Calculated properties

| crystal | space group | theory | remark | mass per unit volume [g/cm3] |
|---|---|---|---|---|
| V2NiAl | P4/mmm | r2SCAN | elastically unstable | 6.03 |
| Ga2In2Sr | No. 139 | r2SCAN | - | 5.95 |
| Ba3GeO | I4/mcm | r²SCAN+rVV10 | - | 5.47 |
| NiO9P3 | No. 57 | r²SCAN+U | elastically unstable | 2.65 |